Simulation summary

gaseous SiH2Br⁺ (singlet, cation of: bromosilyl radical) was studied in ωB97X-D3(BJ), where its ZPVE equals 0.465 eV.